Simulation summary

| Crystal | Symmetry | Case | Method | Result | lab value |
|---|---|---|---|---|---|
| hcp Mg | P63/mmc | started as hcp | PET-OMat-S (machine-learned potential) | elastic constant C$_{44}$ 18.83 GPa; ΔE relative to P63/mmc -6.12 meV atom⁻¹; Poisson's ratio (Hill) 0.241; polycrystalline longitudinal elastic wave velocity v$_l$ 5.691 km s⁻¹; shear sound speed (polycrystalline) 3.325 km s⁻¹; Debye temperature derived from elastic moduli 387.9 K | C44 16.4 GPa (hcp, single crystal, 300 K), Poisson's ratio 0.29 (hcp, polycrystal), longitudinal speed of sound 5790 m/s (ultrasonic), transverse speed of sound 3050 m/s (mean value), Debye temperature 330 K (hexagonal) |
| KEuAu2As2 | P-3m1 | - | PET-OMat-S (machine-learned potential) | elastic constant C$_{44}$ 13.34 GPa | - |